Calculated properties

| Formula | Space group | Case | Functional | Remark | Conduction-band effective mass [m_0] |
|---|---|---|---|---|---|
| TiSc2SiO7 | Cm | - | RPBE | - | 3.24 |
| TiZrSeS5 | Pm | - | PBE+D3(BJ) | doubtful | 0.37 |
| Mg2PbS3O12 | P63/m | - | r2SCAN | - | 1.60 |
| ZnMg3SiGeO8 | P3m1 | - | PBEsol | - | 0.36 |
| CsSnI2Br perovskite | P4/mmm | - | r2SCAN | - | 0.09 |
| CdZnBi4S8 | I-4 | - | PBE+D3 | - | 0.36 |
| W2Se3S | Cm | sheet, 2L | PBE+D3(BJ) | doubtful | 0.52 |
| MoW3S4Te2Se2 | Pm | - | rev-vdW-DF2 | doubtful | 0.53 |
| Li2TaNbO6 | C2 | - | PBE | doubtful | 3.74 |
| Cd3ZnSe4 | I-42m | sheet, 3L | PBE+D3(BJ) | - | 0.18 |
| Sn2PbCd3S6 | Pm | - | PBE | - | 0.43 |
| WMoO6 | Pmc21 | - | r2SCAN | - | 0.88 |